DFT results

monoclinic SnMoS4 (space group Cm, #8) by HSE (remark: doubtful: it includes the strain energy of another functional's geometry) → ΔEf -0.29 eV atom⁻¹
tetragonal PdIn2 (space group I4/mcm, #140) by WC → ΔEf -0.40 eV atom⁻¹
rhombohedral Sc6InAlN8 (space group R3m, #160) by PET-OMat-S+D3(BJ) (machine-learned potential) → ΔEf -1.72 eV atom⁻¹
tetragonal MgPt2Al (space group I4/mmm, #139) by MACE-MPA-0 (machine-learned potential) → ΔEf -0.95 eV atom⁻¹
rhombohedral Ba2Rh2Si (space group R-3m, #166) by SevenNet-0 (machine-learned potential) → ΔEf -0.66 eV atom⁻¹
monoclinic CaTi2O5 (space group C2, #5) by MACE-MPA-0 (machine-learned potential) → ΔEf -3.24 eV atom⁻¹
orthorhombic Ni2PdO4 (space group Cmmm, #65) by r²SCAN (remark: not the ground state; doubtful: two programs disagree under PBEsol) → ΔEf -0.83 eV atom⁻¹
orthorhombic In5Zn (space group Cmmm, #65) by MACE-MPA-0 (machine-learned potential) (remark: doubtful: it relaxed to a cell whose proportions differ from the given one's by over 8%) → ΔEf 0.05 eV atom⁻¹
rhombohedral Ti4VMo3C4 (space group R3m, #160) by vdW-DF-cx (remark: doubtful: it includes the strain energy of another functional's geometry) → ΔEf -0.46 eV atom⁻¹
tetragonal MoCu4 (space group I4/mmm, #139) by HSE (remark: doubtful: it includes the strain energy of another functional's geometry) → ΔEf 0.15 eV atom⁻¹
rhombohedral CaLa2ZrO6 (space group R-3, #148) by MACE-MPA-0 (machine-learned potential) → ΔEf -3.48 eV atom⁻¹
trigonal ordered RuSi0.5Ge1.5 (space group P3m1, #156) by PBEsol+SOC (remark: doubtful: it includes the strain energy of another functional's geometry) → ΔEf 0.13 eV atom⁻¹
Ag2ZnSe4 (space group I41/a) by r2SCAN+SOC → ΔEf -0.08 eV atom⁻¹
tetragonal NaMgP (space group P4/nmm, #129) by RPA@r2SCAN → ΔEf -0.80 eV atom⁻¹
PdSnSe2 (space group R-3m) by GGA-PBEsol → ΔEf -0.34 eV atom⁻¹
NaLi4NBr2 (space group R-3m) by RPA@r2SCAN → ΔEf -1.17 eV atom⁻¹
tetragonal RbCdAs (space group P4/nmm, #129) by SevenNet-0 (machine-learned potential) → ΔEf -0.43 eV atom⁻¹
orthorhombic Li5Ag3 (space group Cmmm, #65) by AM05 (remark: doubtful: it includes the strain energy of another functional's geometry) → ΔEf -0.13 eV atom⁻¹
tetragonal CoRh3Sn8 (space group P422, #89) by optB86b-vdW (remark: doubtful: it includes the strain energy of another functional's geometry) → ΔEf -0.33 eV atom⁻¹
Sc2InAlN4 (space group P2/m) by WC (remark: doubtful: it includes the strain energy of another functional's geometry) → ΔEf -1.47 eV atom⁻¹
trigonal Co2Al2Ge (space group P-3m1, #164) by SevenNet-0 (machine-learned potential) → ΔEf -0.47 eV atom⁻¹
YTaN2O (space group Fmm2) by GGA-PBEsol → ΔEf -1.99 eV atom⁻¹
tetragonal AgIn2SbS2 (space group I-4m2, #119) by SCAN (remark: doubtful: it includes the strain energy of another functional's geometry) → ΔEf -0.35 eV atom⁻¹
CuPdNi2Ge2 (space group P4mm) by r2SCAN+rVV10 → ΔEf -0.23 eV atom⁻¹